First-principles data

Compound; Symmetry; Case; Functional; Remark; Result
Nb2VN3; P-6m2; -; DFT-PBE; -; density of states within about 0.4 eV of the Fermi energy 0.176 states/eV per atom
InGaSe2; -; Pb substituting for In in a sheet, 1 in 8; DFT (r2SCAN); -; "net spin magnetic moment per cell 1 Bohr magnetons; largest local spin magnetic moment μ_spin 0.146 Bohr magnetons"
ordered ZnS0.5Te0.5; R3m; -; PBE+D3; -; calculated Eg (direct) 0.492 eV
Sb4Se3Te3; P-1; Ge substituting for Sb (next to 2 Se and 4 Te), 1 in 12; PBE+D3(BJ); -; "unit-cell edge length a 4.129 Å; cell length b 7.072 Å; cell length c 10.11 Å; mean distance between the dopant and its 6 nearest neighbours 2.919 Å; change in average atomic volume -2.095 %"
HfZrO4; P-4m2; -; PBE0@PBE; -; "calculated maximum gap around the Fermi energy 7.000 eV; calculated ε(lowest unoccupied) − ε(highest occupied) 7.000 eV"
Fe2CoNi; P4/mmm; -; EAM (force field); -; single-crystal elastic constant C44 97.17 GPa
Tl3Al3P3SbAs2; P31m; point defect As(Tl)^{0} (next to 1 As and 3 P), 36-atom cell, from the pure elements; SevenNet-0 (machine-learned potential); -; E_f -0.06 eV
ordered Ta0.5Nb0.5(1 1 0) surface; Pm-3m; 7.0 Å film; DFT-PBEsol; -; E_surf 2.45 J/m^2
ordered YGa0.5In0.5N2; R-3m; point defect V(In)^{0}, 32-atom cell, from the pure elements; DFT-PBEsol; doubtful; E_f 5.51 eV
ordered SrAl0.25Ga0.75Ge; P-6m2; -; SevenNet-l3i5 (machine-learned potential); -; highest zone-center phonon frequency of the computed cell 316.2 cm^-1
pyrite-type nickel disulphide(0 0 1) surface; -; 11.0 Å film; DFT-PBE; -; E_surf 0.23 J/m^2
Ti4MoN5; C2/m; (100) surface, 12.9 Å film; DFT-PBEsol; -; density of states within about 0.2 eV of the Fermi energy 0.426 states/eV per atom